Simulation summary

crystal	symmetry	system	method	remark	result
kotulskite (PdTe)	P6₃/mmc	-	PBEsol+DMFT	-	largest lasting moment of a d shell in the paramagnet 0.028 μB; largest instantaneous moment of a d shell 0.746 μB
RhMnZr₂ (110) surface	P4/mmm	film thickness 6.8 Å	PBEsol+DMFT	-	largest lasting moment of a d shell in the paramagnet 2.163 μB; largest instantaneous moment of a d shell 2.740 μB
NbTaN	P3̄m1	-	PBEsol+DMFT	-	largest lasting moment of a d shell in the paramagnet 0.054 μB; largest instantaneous moment of a d shell 1.677 μB
FeNb₂	I4/mcm	-	PBEsol+DMFT	-	largest lasting moment of a d shell in the paramagnet 0.273 μB; largest instantaneous moment of a d shell 1.775 μB; mass enhancement of the quasiparticles 1.264
Ni5InSe	P4/mmm	S substituting for Se, 1 in 4	PBEsol+DMFT	-	largest lasting moment of a d shell in the paramagnet 0.090 μB; largest instantaneous moment of a d shell 0.986 μB
D03 AlFe₃	-	-	PBEsol+DMFT	-	largest lasting moment of a d shell in the paramagnet 2.297 μB; largest instantaneous moment of a d shell 2.598 μB
CoPt3Ni2Cu2Al8	I4mm	-	PBEsol+DMFT	-	largest lasting moment of a d shell in the paramagnet 0.597 μB; largest instantaneous moment of a d shell 1.422 μB; mass enhancement of the quasiparticles 1.506
AlMn	Pm3̄m	-	PBEsol+DMFT	-	largest lasting moment of a d shell in the paramagnet 1.958 μB; largest instantaneous moment of a d shell 2.566 μB
HgMnRb₂Cl₆	I4/mmm	Se_Cl center, 1 of 18 replaced	PBEsol+DMFT	not the ground state	largest lasting moment of a d shell in the paramagnet 4.765 μB; largest instantaneous moment of a d shell 4.790 μB
Pt₆WV	P6̄m2	neutral antisite vanadium on the Pt sublattice (site 1 of 2), calculated in a cell of 24 atoms	PBEsol+DMFT	-	largest lasting moment of a d shell in the paramagnet 0.642 μB; largest instantaneous moment of a d shell 2.010 μB
kesterite SnZnCu₂Se₄	I4̄	Ni_Cu center (site 1 of 2), 1 of 8 replaced	PBEsol+DMFT	-	largest lasting moment of a d shell in the paramagnet 0.917 μB; largest instantaneous moment of a d shell 1.038 μB
VHf₄N₄ (100) surface	I4/m	film thickness 6.9 Å	PBEsol+DMFT	-	largest lasting moment of a d shell in the paramagnet 0.597 μB; largest instantaneous moment of a d shell 1.890 μB; mass enhancement of the quasiparticles 1.315
CuAl2-type FeGe₂	-	Pt_Fe center, 1 of 8 replaced	PBEsol+DMFT	-	largest lasting moment of a d shell in the paramagnet 1.457 μB; largest instantaneous moment of a d shell 2.098 μB
CrCsP₂S₇	C2	-	PBEsol+DMFT	-	largest lasting moment of a d shell in the paramagnet 3.136 μB; largest instantaneous moment of a d shell 3.333 μB
diamond cubic Sn	-	Nb_Sn center, 6.25% Nb substitution	PBEsol+DMFT	-	largest lasting moment of a d shell in the paramagnet 1.272 μB; largest instantaneous moment of a d shell 2.157 μB
SrAgCrSe3	P21/m	Cu substituting for Ag, 1 in 4	PBEsol+DMFT	-	largest lasting moment of a d shell in the paramagnet 3.257 μB; largest instantaneous moment of a d shell 3.451 μB
Ga₂Fe₃ (112̄0) surface	R3̄m	film thickness 8.1 Å	PBEsol+DMFT	-	largest lasting moment of a d shell in the paramagnet 2.131 μB; largest instantaneous moment of a d shell 2.524 μB
GaV₂Ti₂S₈	Imm2	Zr_Ti center, 1 of 4 replaced	PBEsol+DMFT	-	largest lasting moment of a d shell in the paramagnet 1.044 μB; largest instantaneous moment of a d shell 2.024 μB
RuB₂	Pmmn	-	PBEsol+DMFT	-	largest lasting moment of a d shell in the paramagnet 0.000 μB; largest instantaneous moment of a d shell 1.503 μB; mass enhancement of the quasiparticles 1.074
Ca2Ru2O7	I41/amd	Zn substituting for Ru, 1 in 8	PBEsol+DMFT	-	largest lasting moment of a d shell in the paramagnet 1.740 μB; largest instantaneous moment of a d shell 2.293 μB
RuTlOCl4	C2/m	sheet, 1 layer	PBEsol+DMFT	-	largest lasting moment of a d shell in the paramagnet 0.107 μB; largest instantaneous moment of a d shell 1.596 μB; mass enhancement of the quasiparticles 1.102
Cu3AsS4	P-43m	Co substituting for As, 1 in 4	PBEsol+DMFT	-	largest lasting moment of a d shell in the paramagnet 0.601 μB; largest instantaneous moment of a d shell 1.624 μB
Bi₂TiZr₆	P6̄2m	Hf_Zr center (14-fold site), 16.7% Hf substitution	PBEsol+DMFT	-	largest lasting moment of a d shell in the paramagnet 0.115 μB; largest instantaneous moment of a d shell 1.643 μB
Ti₁₅Te₁₀Br₂	Cm	close dopant pair	PBEsol+DMFT	-	largest lasting moment of a d shell in the paramagnet 0.388 μB; largest instantaneous moment of a d shell 1.750 μB